{"formula": "amorphous InGaZnO4 cooled from the melt at 270 K/ps", "case": "O atom (bonded to 2 In and 1 Zn; 2.71 Å from the defect) at an O vacancy holding one H (charge +1; as H on metal; the missing O was bonded to 1 Ga and 3 Zn; nearest metals Ga at 1.8 Å, Zn at 2.1 Å, Zn at 2.3 Å, Zn at 2.8 Å and Zn at 2.9 Å)", "xc": "HSE06 on r2SCAN geometries", "remark": "such values missed their lab check; a learned potential made the glass", "¹⁷O quadrupolar coupling constant C_Q [MHz]": 4.58}